{"formula": "polar orthorhombic (Pca21) ZrO2 with Ga on 6.25% of the cation sites and compensating vacancies on 1.56% of the O sites", "case": "(001) film at 0% biaxial strain, one quasi-random Zr30Ga2O63 cell", "xc": "r2SCAN+rVV10", "average Bader charge per Ga atom [e]": 2.01, "average Bader charge per Zr atom [e]": 2.69, "average Bader charge per O atom [e]": -1.34}
{"formula": "wurtzite Ga₀.₇₅Sc₀.₂₅N with 2.08% B on the cation sublattice", "case": "zero stress, one Ga₃₅Sc₁₂BN₄₈ special quasirandom structure (SQS)", "xc": "r2SCAN+rVV10", "average Bader charge per Ga atom [e]": 1.65, "average Bader charge per Sc atom [e]": 1.89, "average Bader charge per B atom [e]": 2.19, "average Bader charge per N atom [e]": -1.72}
{"formula": "polar Pca2₁ Hf₀.₇₅Zr₀.₂₅O₂ containing Ga on 6.25% of cation sites together with compensating O-site vacancies on 1.56% of O sites", "case": "zero stress, one Hf₂₃Zr₇Ga₂O₆₃ special quasirandom structure (SQS)", "xc": "r2SCAN+rVV10", "average Bader charge per Ga atom [e]": 2.01, "average Bader charge per Hf atom [e]": 2.73, "average Bader charge per Zr atom [e]": 2.68, "average Bader charge per O atom [e]": -1.36}
{"formula": "Ga-doped antipolar orthorhombic Pbca Hf₀.₅Zr₀.₅O₂ with 6.25% Ga on the cation sites and 1.56% charge-compensating O vacancies on the O sites", "case": "in-plane lattice fixed to the polar phase's (001) plane at +2% biaxial strain, most stable orientation of this phase, one Hf₁₅Zr₁₅Ga₂O₆₃ special quasirandom structure", "xc": "r2SCAN+rVV10", "average Bader charge per Ga atom [e]": 1.99, "average Bader charge per Hf atom [e]": 2.73, "average Bader charge per Zr atom [e]": 2.68, "average Bader charge per O atom [e]": -1.35}
{"formula": "wurtzite GaN with 33.3% Gd on the cation sublattice", "case": "(0001) film, +1% epitaxial strain, one Ga₃₂Gd₁₆N₄₈ SQS supercell", "xc": "r2SCAN+rVV10", "average Bader charge per Ga atom [e]": 1.61, "average Bader charge per Gd atom [e]": 1.88, "average Bader charge per N atom [e]": -1.70}
{"formula": "layered hexagonal (held flat) GaN with Dy on 33.3% of the cation sites", "case": "stress-free, one quasi-random Ga32Dy16N48 cell", "xc": "r2SCAN+rVV10", "average Bader charge per Ga atom [e]": 1.62, "average Bader charge per Dy atom [e]": 1.90, "average Bader charge per N atom [e]": -1.72}
{"formula": "rock salt GaN with Zn on 8.33% of the cation sites and Si on 8.33% of the cation sites", "case": "stress-free, one quasi-random Ga40Zn4Si4N48 cell", "xc": "r2SCAN+rVV10", "average Bader charge per Ga atom [e]": 1.76, "average Bader charge per Si atom [e]": 3.10, "average Bader charge per Zn atom [e]": 1.22, "average Bader charge per N atom [e]": -1.83}
{"formula": "(Zn, Sn)-codoped w-GaN with Zn on 8.33% and Sn on 8.33% of cation sites", "case": "zero stress, one Ga₄₀Zn₄Sn₄N₄₈ special quasirandom structure (SQS)", "xc": "r2SCAN+rVV10", "average Bader charge per Ga atom [e]": 1.66, "average Bader charge per Zn atom [e]": 1.12, "average Bader charge per Sn atom [e]": 2.04, "average Bader charge per N atom [e]": -1.65}
{"formula": "(Ca, Nb)-codoped w-GaN with Ca on 33.3% and Nb on 16.7% of cation sites", "case": "zero stress, one Ga₂₄Ca₁₆Nb₈N₄₈ special quasirandom structure (SQS)", "xc": "r2SCAN+rVV10", "average Bader charge per Ga atom [e]": 1.60, "average Bader charge per Nb atom [e]": 2.32, "average Bader charge per Ca atom [e]": 1.45, "average Bader charge per N atom [e]": -1.67}
{"formula": "zinc-blende-type Ga₀.₇₅Sc₀.₂₅N alloyed with Y at a cation fraction of 16.7%", "case": "zero stress, one Ga₂₈Sc₁₂Y₈N₄₈ special quasirandom structure (SQS)", "xc": "r2SCAN+rVV10", "average Bader charge per Ga atom [e]": 1.60, "average Bader charge per Sc atom [e]": 1.87, "average Bader charge per Y atom [e]": 1.96, "average Bader charge per N atom [e]": -1.73}
{"formula": "wurtzite GaN with 16.7% Sc on the cation sublattice", "case": "(0001) film, -1% epitaxial strain, one Ga₄₀Sc₈N₄₈ SQS supercell", "xc": "r2SCAN+rVV10", "average Bader charge per Ga atom [e]": 1.66, "average Bader charge per Sc atom [e]": 1.89, "average Bader charge per N atom [e]": -1.70}
{"formula": "(Ca, Si)-codoped w-GaN with Ca on 8.33% and Si on 8.33% of cation sites", "case": "(0001) film, +2% epitaxial strain, one Ga₄₀Ca₄Si₄N₄₈ SQS supercell", "xc": "r2SCAN+rVV10", "average Bader charge per Ga atom [e]": 1.65, "average Bader charge per Ca atom [e]": 1.45, "average Bader charge per Si atom [e]": 3.10, "average Bader charge per N atom [e]": -1.75}
{"formula": "GaN in the flat-layer P6_3/mmc-type hexagonal structure (planarity imposed), with Ca on 16.7% and Zr on 16.7% of cation sites", "case": "zero stress, one Ga₃₂Ca₈Zr₈N₄₈ special quasirandom structure (SQS)", "xc": "r2SCAN+rVV10", "average Bader charge per Ga atom [e]": 1.64, "average Bader charge per Ca atom [e]": 1.43, "average Bader charge per Zr atom [e]": 2.31, "average Bader charge per N atom [e]": -1.72}
{"formula": "polar orthorhombic (Pca21) ZrO2 with Ga on 3.12% of the cation sites, Sc on 3.12% of the cation sites and compensating vacancies on 1.56% of the O sites", "case": "stress-free, one quasi-random Zr30GaScO63 cell", "xc": "r2SCAN+rVV10", "average Bader charge per Ga atom [e]": 1.99, "average Bader charge per Zr atom [e]": 2.69, "average Bader charge per Sc atom [e]": 2.13, "average Bader charge per O atom [e]": -1.34}
{"formula": "(Ca, Hf)-codoped w-GaN with Ca on 4.17% and Hf on 4.17% of cation sites", "case": "zero stress, one Ga₄₄Ca₂Hf₂N₄₈ special quasirandom structure (SQS)", "xc": "r2SCAN+rVV10", "average Bader charge per Ga atom [e]": 1.66, "average Bader charge per Ca atom [e]": 1.45, "average Bader charge per Hf atom [e]": 2.35, "average Bader charge per N atom [e]": -1.68}
{"formula": "monoclinic (P21/c) ZrO2 with Ga on 6.25% of the cation sites and V on 6.25% of the cation sites", "case": "stress-free, one quasi-random Zr28Ga2V2O64 cell", "xc": "r2SCAN+rVV10", "average Bader charge per Ga atom [e]": 2.00, "average Bader charge per Zr atom [e]": 2.68, "average Bader charge per V atom [e]": 2.36, "average Bader charge per O atom [e]": -1.31}
{"formula": "zinc-blende-type GaN alloyed with Yb at a cation fraction of 25%", "case": "zero stress, one Ga₃₆Yb₁₂N₄₈ special quasirandom structure (SQS)", "xc": "r2SCAN+rVV10", "average Bader charge per Ga atom [e]": 1.62, "average Bader charge per Yb atom [e]": 1.91, "average Bader charge per N atom [e]": -1.69}
{"formula": "Mg/Ti co-doped zinc-blende GaN (25% Mg and 25% Ti, as fractions of cation sites)", "case": "zero stress, one Ga₂₄Mg₁₂Ti₁₂N₄₈ special quasirandom structure (SQS)", "xc": "r2SCAN+rVV10", "average Bader charge per Ga atom [e]": 1.63, "average Bader charge per Ti atom [e]": 2.02, "average Bader charge per Mg atom [e]": 1.69, "average Bader charge per N atom [e]": -1.74}
{"formula": "Zn/Hf co-doped zinc-blende GaN (8.33% Zn and 8.33% Hf, as fractions of cation sites)", "case": "zero stress, one Ga₄₀Zn₄Hf₄N₄₈ special quasirandom structure (SQS)", "xc": "r2SCAN+rVV10", "average Bader charge per Ga atom [e]": 1.65, "average Bader charge per Hf atom [e]": 2.31, "average Bader charge per Zn atom [e]": 1.10, "average Bader charge per N atom [e]": -1.66}
{"formula": "wurtzite GaN with 16.7% B on the cation sublattice", "case": "(0001) film, 0% epitaxial strain, one Ga₄₀B₈N₄₈ SQS supercell", "xc": "r2SCAN+rVV10", "average Bader charge per Ga atom [e]": 1.66, "average Bader charge per B atom [e]": 2.21, "average Bader charge per N atom [e]": -1.75}
{"formula": "Ca/Ge co-doped zinc-blende GaN (8.33% Ca and 8.33% Ge, as fractions of cation sites)", "case": "zero stress, one Ga₄₀Ca₄Ge₄N₄₈ special quasirandom structure (SQS)", "xc": "r2SCAN+rVV10", "average Bader charge per Ga atom [e]": 1.64, "average Bader charge per Ge atom [e]": 2.03, "average Bader charge per Ca atom [e]": 1.44, "average Bader charge per N atom [e]": -1.66}
{"formula": "zinc-blende-type GaN alloyed with Er at a cation fraction of 4.17%", "case": "zero stress, one Ga₄₆Er₂N₄₈ special quasirandom structure (SQS)", "xc": "r2SCAN+rVV10", "average Bader charge per Ga atom [e]": 1.65, "average Bader charge per Er atom [e]": 1.91, "average Bader charge per N atom [e]": -1.66}
{"formula": "rock salt GaN with In on 8.33% of the cation sites", "case": "stress-free, one quasi-random Ga44In4N48 cell", "xc": "r2SCAN+rVV10", "average Bader charge per Ga atom [e]": 1.75, "average Bader charge per In atom [e]": 1.75, "average Bader charge per N atom [e]": -1.75}
{"formula": "zinc-blende-type GaN alloyed with Sc at a cation fraction of 33.3%", "case": "zero stress, one Ga₃₂Sc₁₆N₄₈ special quasirandom structure (SQS)", "xc": "r2SCAN+rVV10", "average Bader charge per Ga atom [e]": 1.62, "average Bader charge per Sc atom [e]": 1.88, "average Bader charge per N atom [e]": -1.71}
{"formula": "Zn/Si co-doped zinc-blende GaN (12.5% Zn and 12.5% Si, as fractions of cation sites)", "case": "zero stress, one Ga₃₆Zn₆Si₆N₄₈ special quasirandom structure (SQS)", "xc": "r2SCAN+rVV10", "average Bader charge per Ga atom [e]": 1.66, "average Bader charge per Si atom [e]": 3.14, "average Bader charge per Zn atom [e]": 1.11, "average Bader charge per N atom [e]": -1.77}
{"formula": "(Zn, Si)-codoped w-GaN with Zn on 16.7% and Si on 16.7% of cation sites", "case": "(0001) film, 0% epitaxial strain, one Ga₃₂Zn₈Si₈N₄₈ SQS supercell", "xc": "r2SCAN+rVV10", "average Bader charge per Ga atom [e]": 1.67, "average Bader charge per Zn atom [e]": 1.12, "average Bader charge per Si atom [e]": 3.14, "average Bader charge per N atom [e]": -1.83}
{"formula": "B1-phase GaN with Hf occupying 6.25% of the cation sites and 2.08% of the cation sites vacant for charge compensation", "case": "zero stress, one Ga₄₄Hf₃N₄₈ special quasirandom structure (SQS)", "xc": "r2SCAN+rVV10", "average Bader charge per Ga atom [e]": 1.75, "average Bader charge per Hf atom [e]": 2.45, "average Bader charge per N atom [e]": -1.76}
{"formula": "layered hexagonal (held flat) GaN with Ca on 4.17% of the cation sites and Ti on 4.17% of the cation sites", "case": "stress-free, one quasi-random Ga44Ca2Ti2N48 cell", "xc": "r2SCAN+rVV10", "average Bader charge per Ga atom [e]": 1.70, "average Bader charge per Ca atom [e]": 1.42, "average Bader charge per Ti atom [e]": 2.07, "average Bader charge per N atom [e]": -1.70}
{"formula": "GaN:B (25 cat%), layered hexagonal structure with the layers fixed flat", "case": "zero stress, one Ga₃₆B₁₂N₄₈ special quasirandom structure (SQS)", "xc": "r2SCAN+rVV10", "average Bader charge per Ga atom [e]": 1.68, "average Bader charge per B atom [e]": 2.26, "average Bader charge per N atom [e]": -1.83}
{"formula": "GaN in the flat-layer P6_3/mmc-type hexagonal structure (planarity imposed), with Mg on 8.33% and Si on 8.33% of cation sites", "case": "zero stress, one Ga₄₀Mg₄Si₄N₄₈ special quasirandom structure (SQS)", "xc": "r2SCAN+rVV10", "average Bader charge per Ga atom [e]": 1.70, "average Bader charge per Mg atom [e]": 1.71, "average Bader charge per Si atom [e]": 3.12, "average Bader charge per N atom [e]": -1.82}
{"formula": "wurtzite GaN with 33.3% Lu on the cation sublattice", "case": "zero stress, one Ga₃₂Lu₁₆N₄₈ special quasirandom structure (SQS)", "xc": "r2SCAN+rVV10", "average Bader charge per Ga atom [e]": 1.63, "average Bader charge per Lu atom [e]": 1.94, "average Bader charge per N atom [e]": -1.73}
{"formula": "GaN in the flat-layer P6_3/mmc-type hexagonal structure (planarity imposed), with Zn on 4.17% and Si on 4.17% of cation sites", "case": "zero stress, one Ga₄₄Zn₂Si₂N₄₈ special quasirandom structure (SQS)", "xc": "r2SCAN+rVV10", "average Bader charge per Ga atom [e]": 1.71, "average Bader charge per Zn atom [e]": 1.14, "average Bader charge per Si atom [e]": 3.12, "average Bader charge per N atom [e]": -1.74}